Calculated properties

rVV10 predicts that ordered ZrS₁.₂₅Se₀.₇₅ (space group No. 6) has a volume per atom of 24.3 Å^3/atom.